{"formula": "RuCl2Br", "sg": "Cc", "case": "neutral Cl vacancy (site 1 of 2), 32-atom cell, from the pure elements", "xc": "vdW-DF-cx", "remark": "doubtful: it includes the strain energy of another functional's geometry", "formation energy E_f [eV]": 3.05}
{"formula": "BaAu2Ga2", "sg": "I4/mmm, tetragonal", "case": "neutral H interstitial, 25-atom supercell, referenced to the pure elements", "xc": "r²SCAN", "formation energy E_f [eV]": -0.07}
{"formula": "Pb4SnS3Se2", "sg": "Imm2, orthorhombic", "case": "neutral antisite Sn on the S sublattice (site 3 of 3), 30-atom supercell, referenced to the pure elements", "xc": "r²SCAN", "formation energy E_f [eV]": 3.08}
{"formula": "Na2ThF6", "sg": "P321, trigonal", "case": "neutral H interstitial, 27-atom supercell, referenced to the pure elements", "xc": "r²SCAN", "formation energy E_f [eV]": 3.69}
{"formula": "Cd4Zn3S5Te2", "sg": "R3m", "case": "neutral Te-on-Zn antisite (site 2 of 3), 42-atom cell, from the pure elements", "xc": "PBEsol", "formation energy E_f [eV]": 2.50}
{"formula": "ZrSn4S2Se8", "sg": "P1, triclinic", "case": "neutral Se vacancy (site 2 of 8), 30-atom supercell, referenced to the pure elements", "xc": "HSE06+D3(BJ)", "remark": "doubtful: it includes the strain energy of another functional's geometry", "formation energy E_f [eV]": 1.41}
{"formula": "Sr2PdAg3Sb4", "sg": "P-4m2, tetragonal", "case": "neutral antisite Ag on the Sb sublattice (site 3 of 3), 40-atom supercell, referenced to the pure elements", "xc": "r2SCAN+SOC", "remark": "doubtful: it includes the strain energy of another functional's geometry", "formation energy E_f [eV]": 1.36}
{"formula": "IrPdNi2Si2", "sg": "P4mm, tetragonal", "case": "neutral antisite Pd on the Ir sublattice, 24-atom supercell, referenced to the pure elements", "xc": "PBEsol", "formation energy E_f [eV]": -0.70}